Simulation summary

## rhombohedral Mo3C2 (R-3c), temperature: 1600
PET-MAD, by classical dynamics results
mean linear thermal expansion from 300 K to 1600 K in dynamics under a universal potential: 8.8 10⁻⁶/K

## monoclinic Ta3ErO9 (P21/m)
the study of doping limits (r2SCAN, against HSE06's band edges) results
n-type doping limit below the conduction-band bottom: 0.45 eV
p-type doping limit above the valence-band top: 2.22 eV

## tetragonal Nb3Sr4O10 (I4/mmm), (001) facet
r2SCAN+rVV10 results
work function: 2.30 eV

## YAl (Pm-3m)
r2SCAN results
density: 4.12 g/cm³
energy above competing phases: 42 meV/atom
cohesive energy: 4.30 eV/atom
states at Fermi level: 0.32 per eV per atom
measured: YAl (Cmcm): density 3.921 g/cm³ (X-ray density)